At the sX-LDA level, Mg2Pd5PtB in I4mm (remark: doubtful: it includes the strain energy of another functional's geometry) shows a Mg2Pt6B–Mg2Pd6B mixing energy (Fm-3m endmembers as reference) of -11.37 meV per atom.
According to vdW-DF-C09, a (110) slab of NiRh2Ge in Fm-3m, cubic (6.2 Å slab) has a density of electronic states g(E) within roughly 0.2 eV on either side of the Fermi level of 1.222 states/eV per atom, a spin polarization ratio near the Fermi energy of -34.55 % and a highest spin moment of any atom of 0.703 μB.
According to AM05+U, Au3Pt2Y3 in P31m, trigonal has a density of electronic states g(E) within roughly 0.4 eV on either side of the Fermi level of 0.561 states/eV per atom.
At the DFT (PBEsol) level, Sn2OFBr in Cmme, orthorhombic (remark: without LO-TO splitting) shows a maximum zone-center phonon frequency (no LO-TO splitting) of 417 cm-1.
At the PET-OMat-S (machine-learned potential) level, the neutral In vacancy in GaIn4As5 in I-4, tetragonal (40-atom simulation cell, with respect to the elemental phases) shows a ΔEf of 2.9 eV.
At the DFT (PBEsol) level, CoCaTeO5 in C2/c, monoclinic shows a density of electronic states g(E) within roughly 0.4 eV on either side of the Fermi level of 0.273 states/eV per atom, a spin polarization ratio near the Fermi energy of -95.39 % and a highest spin moment of any atom of 2.382 μB.
According to DFT (PBEsol), a (010) slab of RbC in Pnma, orthorhombic (4.7 Å slab) has an ionisation energy of 2.8 eV.
At the SevenNet-0 (machine-learned potential) level, a (11-20) slab of Al3Ni2CoRu2 in R3m, rhombohedral (10.2 Å slab) shows a specific surface energy of 1.9 J m⁻².